First-principles data

crystal	case	method	remark	¹⁷O quadrupolar coupling constant C_Q [MHz]
amorphous Ga-Zn oxide (Ga:Zn = 5:1)	O atom (bonded to 3 Ga; 2.31 Å from the defect) at an O vacancy holding two H (charge 0; as two H on metals; the missing O was bonded to 3 Ga; nearest metals Ga at 1.9 Å, Ga at 2.1 Å, Ga at 2.6 Å, Ga at 3.0 Å and Ga at 3.4 Å)	LAK on r²SCAN geometries	such values missed their lab check; a learned potential made the glass	4.68